Calculated properties

r2SCAN+rVV10 predicts that the reaction N2H4 → NH2* + NH2* (dissociative adsorption) on pristine Al(111) surface (1.10 nm² cell) (remark: a structure isn't fully relaxed) has a TS bond length of the N–N bond that is cleaved of 1.75 angstrom and a lower bound on the imaginary mode frequency at the first-order saddle point of 704 cm⁻¹.

r2SCAN+rVV10 gives the reaction N2H4 → NH2* + NH2* (dissociative adsorption) on bare Pt(111) (1.07 nm² cell) (remark: a structure isn't fully relaxed) a TS bond length of the N–N bond that is cleaved of 2.20 angstrom and a lower bound on the imaginary mode frequency at the first-order saddle point of 149 cm⁻¹.